Simulation summary

Zr$_8$Ag$_4$Zn$_3$Hg (space group Immm) by MACE-MPA-0 (machine-learned potential) → volume 19.8 Å³/atom
Sc$_2$Co$_3$Fe (space group P6$_3$/mmc) by GGA-PBEsol → spin polarisation near the Fermi level -29.24 %, shear modulus (Hill average) 56.30 GPa, Young's modulus (Hill average) 149.6 GPa, elastic constant C11 225.0 GPa, elastic constant C12 114.8 GPa, elastic constant C13 94.14 GPa